Calculated properties

In2ZrF6 (C2/m), under uniaxial strain of +2% in the [100] direction by r²SCAN -> energy relative to the unstrained structure 0.815 meV/atom, uniaxial stress (tension positive) 0.679 GPa
Sn2Ge2Se3Te (Pm), under uniaxial strain of +3% in the [010] direction by rVV10 -> energy relative to the unstrained structure 2.978 meV/atom, uniaxial stress (tension positive) 1.105 GPa